With r2SCAN+D3(BJ), we obtain for LiBi₄Sb₄InTe₁₄ (P2/m) (remark: doubtful: it includes the strain energy of another functional's geometry) an E_form of -0.3 eV/atom.